Computed values

- beta-SiC, O_{C}-B_{C}, 3C polytype, charge +1, Cs symmetry, atom: the defect's B, with 4 Si as neighbours: DFT (r2SCAN) Einstein frequency along the stiffest axis (all other atoms fixed) 876 cm⁻¹, Einstein-oscillator wavenumber ν̃_E for one atom vibrating along its second-stiffest axis in an otherwise rigid lattice 823 cm⁻¹, lowest principal Einstein frequency of the atom with the rest of the lattice held fixed 729 cm⁻¹